DFT-PBEsol gives monoclinic Co₂Al₉ (space group P2₁/c, no. 14) (r2SCAN-relaxed structure, a < b < c) a ρλ (constant λ, from direction-averaged σ) of 25.1 ×10⁻¹⁶ Ω m². PBE0-D3(BJ)//ωB97X-D3(BJ) predicts that the electron-impact fragmentation of TeBr₄ gas into the cation TeBr₃⁺ and the atomic anion Br⁻ (remark: not checked against measurements) has a thermochemical threshold at 0 K of 6.21 eV. r2SCAN+rVV10 gives a C atom (in C2H5; bonded to 2 H and C, and to 2 Rh of the surface; one of 2 alike) of reacted GaEt3 (split into C2H5Ga (on Rh) and 2 × C2H5 (on Rh)) on bare Rh(111) (coverage 1.01 per nm²) (remark: other products may be lower) a distance from C to its nearest bonded H neighbour of 1.10 Å, a longest C–H bond length of 1.16 Å, a length of the C–C bond of 1.52 Å, a d_min(C_ads–Rh_surf) of 2.10 Å, a longest C–Rh bond length to the surface of 2.41 Å and a height along the surface normal, measured from the adsorbate-free slab's topmost heavy atom of 1.9 Å. r2SCAN+rVV10 gives bis(ethylcyclopentadienyl)ruthenium adsorbed on a full inhibitor layer of butanethiol (bound by BuSH + OH* → C4H9S* + H2O; 3.3 per nm²) on a-HfO₂ with a surface OH coverage of 6.7 per nm² (A = 1.19 nm² per cell) (remark: one patch of a glass that a learned potential made) a shortest distance from the molecule's Ru to an inhibitor's H of 3.07 Å, a Δz of the precursor's Ru from the undisturbed layer's top heavy atom, positive above it of 0.5 Å and a net Bader charge on the adsorbed molecule of 0.01 e. transition-state theory on optB88-vdW//r2SCAN+rVV10 predicts that the reaction O-H* + Mo(cht)(CO)3 → O-Mo(CO)3(cht·H)* (Mo(cht)(CO)3 = tricarbonyl(cycloheptatriene)molybdenum) at a full inhibitor layer of trimethoxy(propyl)silane (bound by Si(nPr)(OMe)3 + H* → SiC5H13O2* + CH4O; 2.8 per nm²) on amorphous SiO2 with 4.1 OH per nm² (1.45 nm² cell, gas at 10 Pa) (remark: not checked against measurements; from a constrained structure, not a true saddle; one patch of a glass that a learned potential made; the slab has a lower form; with estimated vibrations) has a log10 of the forward rate constant from the adsorbed state (s⁻¹) at 250 °C of -13.7. r2SCAN + T-matrix and Boltzmann transport gives C on B's site in cubic BAs (space group F-43m) (charge +1, no free-carrier scattering) (remark: this method missed its lab check on dopants that give free carriers) a lattice heat conductivity for 1 × 10¹⁷ defects per cubic centimetre at 300 K of 1450 W/mK, a κL at 300 K with 1 × 10¹⁸ defects/cm³ of 1430 W/mK, a lattice thermal conductivity (LTC) with 1 × 10^19 defects/cm^3 at T = 300 K of 1280 W/mK, a lattice thermal conductivity (LTC) with 1 × 10^20 defects/cm^3 at T = 300 K of 687 W/mK and a lattice thermal conductivity (LTC) with 1 × 10^21 defects/cm^3 at T = 300 K of 219 W/mK. DFT (r2SCAN) predicts that the Al adatom on Al-terminated D022 Al3Ti(001) (ideal cut, lowest-energy termination) (remark: not checked against measurements; uses lower magnetic states in which it wasn't relaxed) has a Vineyard effective frequency of 4.8 THz and an abs(ν_imag) at the saddle point of 1.4 THz. HSE06+D3(BJ) gives a Se vacancy with added 2 H near the interface of amorphous HfO2 on monolayer WSe2 (1.6 Å from interface 1, on the WSe₂ monolayer side) (remark: one site in one model) a total spin magnetic moment (q = -3) of 1 Bohr magnetons and a largest atomic Hirshfeld spin population, on W, charge state -3 of 0.67 Bohr magnetons. hybrid DFT (HSE06) gives a defect pair of a C dopant on an O site and a F dopant on an O site in monoclinic ordered Hf₀.₅Zr₀.₅O₂ (space group Pc, no. 7) (alloy with ordered site occupancies, energetically preferred defect structure taken separately for each charge) (remark: not checked against measurements) a charge-state +1 relaxation volume, Fermi level pinned to the valence band edge of 7.3 Å3, a relaxation volume in charge state +1 with the Fermi level at the conduction band minimum of 9.1 Å3, a ∂E^f/∂ε_biax, (001) plane, tensile ε > 0, q = +1, EF = VBM of -93 meV/% and a rate of change of formation energy with axial tensile strain, stress applied along [100] only, charge +1, electron chemical potential at the valence band maximum of 17 meV/%. transition-state theory on r2SCAN+rVV10 gives an individual Mo adatom on a one-atom-thick Pd overlayer lattice-matched to its Mo(110) substrate (remark: not checked against measurements; functionals disagree on its spin; the added element's arrangement is assumed; the prefactor is assumed, and may be tenfold off) a rate per path of the adatom exchange mechanism with a surface-layer atom at 25 °C of 0.45 s⁻¹, a rate per path of the adatom exchange mechanism with a surface-layer atom at 100 °C of 160 s⁻¹, a rate per path of the adatom exchange mechanism with a surface-layer atom at 250 °C of 140000 s⁻¹ and a rate per path of the adatom exchange mechanism with a surface-layer atom at 400 °C of 5.7e+06 s⁻¹. RPBE//rev-vdW-DF2 predicts that the formation of F* and P* from PF* on the Ru/Si-terminated (110) slab of RuSi in its CsCl-type phase (remark: not checked against measurements) has a reaction energy with each species adsorbed separately of -0.50 eV. hybrid DFT (HSE06) predicts that a vacancy on the Zr sublattice in monoclinic ZrO₂ (charge -3, spin 1/2, about C1 symmetry, nucleus: O with 4 Zr at 2.18 to 2.30 Å and 1 O at 2.20 Å, 2.2 Å from the atom with the most spin) (remark: this charge is never the stable one) has a ¹⁷O HFC principal value Aii (lowest in magnitude) of -23.8 MHz, a principal component of A(¹⁷O) with the second-largest magnitude of -24.4 MHz, a ¹⁷O A-tensor eigenvalue of largest magnitude of -125 MHz and a core correction A1c to the ¹⁷O Fermi-contact hyperfine coupling of 28.5 MHz. optB86b-vdW on r2SCAN geometries gives Mn migration by the interstitial mechanism in TaC (space group Fm-3m) (remark: not checked against measurements) a migration barrier in all three dimensions of 1.58 eV and a highest saddle-point energy along the Mn diffusion path relative to bulk Mn of 7.45 eV. ωB97M-V/SMD//B3LYP-D4 gives the reaction of HF with Si(OH)₂(NH₂)(NHSiH₃) in water to give SiH₃(NH₂) and SiF(OH)₂(NH₂) (non-ionized species at 1 mol·L⁻¹ in pure water, solvent not modeled explicitly) (remark: checked against only a few measurements; the continuum hydrates HF too weakly) a free-energy change ΔG from reactants to products at 25 °C of -77.0 kJ mol⁻¹ and an electronic reaction energy of -68.4 kJ mol⁻¹. r2SCAN+rVV10 gives a wurtzite AlN(0001) capacitor with short-circuited Al(111) electrodes (tFE = 6 cation layers, Al (FCC) strained to match the FE, single domain, abrupt metal/FE interfaces) (remark: the same calculation in HSE06 missed its lab check; the film is so thin that its interfaces distort its middle; an electrode reconstructed) an electron SBH at the interface on the tail side of the polarization vector of 2.26 eV, an electron barrier height for polarization directed toward the interface of 2.36 eV, a hole Schottky barrier height with polarization pointing away from the interface of 2.67 eV and a hole SBH at the interface on the head side of the polarization vector of 2.57 eV. PBE0-D3(BJ)//ωB97X-D3(BJ) gives the gas-phase electron-impact dissociative ionization e + BFI₂ → BFI⁺ + I + 2e (remark: not checked against measurements) a thermochemical threshold at 0 K of 10.90 eV. RPBE//rev-vdW-DF2 gives decomposition of adsorbed CCC to adsorbed C2 and adsorbed atomic carbon on the Ru(0001) surface (remark: only an estimate, as no saddle converged) an ETS − EIS, with the adsorbed reactant as initial state of 1.37 eV. HSE06 + Boltzmann transport with a constant relaxation time predicts that Rh3Pb2Se2 (space group R-3m) (r2SCAN structure) (remark: the same calculation in r2SCAN missed its lab check on Hall coefficients for a constant mean free path; the mean Hall coefficient's sign depends on the scattering that is assumed) has a 295 K ordinary Hall coeff. (low field, B along a, − for electrons, + for holes) of 9.53 ×10⁻¹⁰ m³/C, an ordinary Hall resistivity per unit field ρH/B at 295 K for weak B along c (negative for electron-like conduction) of 6.68 ×10⁻¹⁰ m³/C and an orientation-averaged normal Hall coefficient at 295 K (low field, negative for n-type conduction) of 8.58 ×10⁻¹⁰ m³/C. r2SCAN-D4//ωB97X-D3(BJ) predicts that the reactant complex of the gas-phase reaction Hf(CH3O)3Cp + Si(OH)(NH2)3 → Hf(OSi(NH2)3)(CH3O)3 + CpH (singlet; second reactant: a molecular model of a silanol on nitride; surface modeled: silicon nitride) (remark: not checked against measurements) has an enthalpy at 298 K with respect to the infinitely separated reactants of -61.9 kJ mol⁻¹. r2SCAN + a Boltzmann size-effect model predicts that rhombohedral LaNi₂Si (space group R3̄m, no. 166) ((101̄1)-oriented single crystal, current direction [1̄21̄0], completely diffuse boundary scattering at the surfaces) (remark: not checked against measurements; its bulk resistivity comes from a calculation that missed its lab check) has a ρ(295 K) of a square wire, w = h = 5 nm of 27.9 uOhm cm, a ρ(295 K) of a square wire, w = h = 10 nm of 19.8 uOhm cm and a ρ(295 K) of a square wire, w = h = 20 nm of 15.8 uOhm cm. ωB97M-V//ωB97X-D3(BJ) predicts that the gas-phase ion-pair formation e⁻ + Te(iPr)F → TeF⁻ + iPr⁺ + e⁻ (remark: not checked against measurements) has a thermochemical threshold at 0 K of 7.26 eV. HISS predicts that a defect pair of a Sb dopant on a Si site and a vacancy on the Ge sublattice in zinc-blende Si₀.₅Ge₀.₅ (alloy with ordered site occupancy, spin-only moment 0 μ_B at charge state -1, 1 μ_B at charge state -2) (remark: it has rearranged away from the named sites; the same atoms are lower as another defect; a lower electronic state was found; such values missed their lab check) has a Franck–Condon relaxation energy in charge state -1 after a vertical transition from charge state -2 of 0.03 eV and a Franck–Condon relaxation energy in charge state -2 after a vertical transition from charge state -1 of 0.37 eV. ωB97M-V//ωB97X-D3(BJ) predicts that gas-phase SiH₂Cl₂ activation by Ni(CO)₃ through oxidative addition to yield Ni(SiH₂Cl)Cl(CO)₃ (remark: this method missed its lab check on activation energies) has a ΔH‡(298 K) relative to separated reactants on the singlet surface of 103.6 kJ mol⁻¹. transition-state theory on optB88-vdW//r2SCAN+rVV10 predicts that the reaction MoCl5 → MoCl4* + Cl* at a full inhibitor layer of aniline (bound by aniline → C6H6N* + H*; 4.5 per nm²) on bare C54-TiSi2(001) (1.57 nm² cell, gas at 10 Pa) (remark: not checked against measurements; from a constrained structure, not a true saddle; its electronic state is in doubt; other bonds change too; the adsorbed precursor is ionized, so this holds only at about one per cell; the inhibitors move aside, over an unknown barrier; the slab has a lower form; the top may be a constrained point on the way into the layer; with estimated vibrations) has a log10 of the forward rate constant from the adsorbed state (s⁻¹) at 400 °C of -7.1. transition-state theory on r2SCAN+rVV10 gives the reaction OH* + BuSH → SBu* + H2O (BuSH = butanethiol) on Si(100)-(2×1), with one OH and one H on each dimer, and every OH on the same side of the row (1.18 nm² cell, gas at 10 Pa) (remark: not checked against measurements) a kB T² d ln k_des/dT for the gaseous product at 250 °C of 0.40 eV, a log10 of the attempt frequency for desorption of the volatile product in s⁻¹ at 250 °C of 15.9 and a lg(k_des/s⁻¹) for gaseous product desorption, T = 250 °C of 12.0. r2SCAN+rVV10 gives the reaction Hf(NMe2)4 → C8H23HfN4* + H* (by C-H scission; Hf(NMe2)4 = tetrakis(dimethylamido)hafnium) at a full inhibitor layer of butanethiol (bound by BuSH → C4H9S* + ½ H2; 6.1 per nm²) on clean Co(0001) surface (A = 1.47 nm² per cell) (remark: not checked against measurements; a surface atom is drawn up, over an unknown barrier; from a constrained structure, not a true saddle) a transition-state level, with the zero of energy at the separated reactants of 4.42 eV and an Ea from the adsorbed state of 4.94 eV. HSE06 on r2SCAN geometries gives a Zn atom (bonded to 4 O at 1.92 to 2.04 Å) in amorphous InGaZnO₄ with a low mass density of 4.75 g cm⁻³ (pristine, quenched model 7) (remark: such values missed their lab check; a learned potential made the glass) a ⁶⁷Zn quadrupole coupling constant (C_Q) of -16.5 MHz. transition-state theory on ωB97M-V//r2SCAN+rVV10 (no better than guessing on published processes) predicts that the initial uptake of trichloro(cyclopentadienyl)hafnium with no inhibitor on a-Si₃N₄ (4.3 NH₂/nm², 4.3 NH/nm²) vs. a-SiO₂ (4.1 OH/nm²) (precursor pressure of 10 Pa) (remark: r2SCAN+rVV10 missed its lab check on sticking probabilities; first steps on ideal surfaces, not a film's selectivity; one patch of a glass that a learned potential made; the slab has a lower form; this approach missed its lab check on selectivity; uptake on SiO2 may be too low) has a log10(R_Si₃N₄/R_SiO₂) for uptake at 150 °C of 1.9, a log10(R_Si₃N₄/R_SiO₂) for uptake at 250 °C of 1.9 and a log10(R_Si₃N₄/R_SiO₂) for uptake at 350 °C of 1.4. DFT (r2SCAN) gives a Ti_Al substitutional defect at the Σ5 (310)[001] symmetric tilt GB in CuAl₂ (θ) (Al-site substitution, d = 1.5 Å from the GB plane, GB area per solute 0.91 nm²) (remark: not checked against measurements) a bulk-to-segregation-site energy difference for the solute, substitutional in bulk CuAl₂ as reference (negative = exothermic segregation) of -0.21 eV. r2SCAN on r2SCAN+rVV10 geometries gives intact adsorbed HfF4 on amorphous Al₂O₃ surface at a coverage of 7.2 OH per nm² (adsorption density 0.90 nm⁻²) (remark: one small patch, and a learned potential made the glass; the surface is metastable, as it has a lower form; a bond of the surface opens) a ΔE_vac relative to the adsorbate-free surface of 1.16 eV. rev-vdW-DF2//r2SCAN+rVV10 gives Hf(NEtMe)4 adsorbed on β-Si3N4(0001) with 6.0 OH and 6.0 NH per nm² (undissociated, 0.67 molecules/nm²) (remark: not checked against measurements; the surface is metastable, as it has a lower form; at best metastable, as a reacted form is lower in r2SCAN+rVV10) an E_slab+ads − E_slab − E_ads,free of -0.93 eV. DFT (r2SCAN) gives an Ir atom dissolved interstitially in amorphous W₆₄B₂₀N₁₆ (initially placed in the largest voids and relaxed, averaged over sites) (remark: this method missed its lab check; a learned potential made the glass; other atoms move most in some hops; single hops understate the barrier to diffusion) a migration barrier of the lowest-energy single hop, relative to its starting site of 2.10 eV and a saddle-point solution energy of the lowest-barrier hop vs. bulk Ir of 2.24 eV.